Computed values

ordered BeTe0.5Se0.5 (#115) was studied in r²SCAN (remark: signs depend on the cell's orientation), where its lattice-mediated part of the Pockels coefficient r51 equals 0.87 pm/V and its lattice-mediated part of the Pockels coefficient r13 equals 0.77 pm/V. SiC (#186) was studied in r²SCAN (remark: signs depend on the cell's orientation), where its lattice-mediated part of the Pockels coefficient r13 equals -0.26 pm/V and its lattice-mediated part of the Pockels coefficient r33 equals 0.68 pm/V. Within r²SCAN, MgAl2SiN4 (I-42m) (remark: signs depend on the cell's orientation) is found to have a lattice-mediated part of the Pockels coefficient r63 of -0.87 pm/V and a lattice-mediated part of the Pockels coefficient r41 of -0.65 pm/V. lithium sodalite (Li4Al3Si3O12Cl) was studied in r²SCAN (remark: signs depend on the cell's orientation), where its lattice-mediated part of the Pockels coefficient r41 equals 0.04 pm/V. Cu2Al2SeS3 (#5) was studied in r²SCAN (remark: signs depend on the cell's orientation), where its lattice-mediated part of the Pockels coefficient r32 equals 0.46 pm/V. Within r²SCAN, ordered BeSe0.5S0.5 (#115) (remark: signs depend on the cell's orientation) is found to have a lattice-mediated part of the Pockels coefficient r13 of 0.73 pm/V and a lattice-mediated part of the Pockels coefficient r51 of 0.73 pm/V.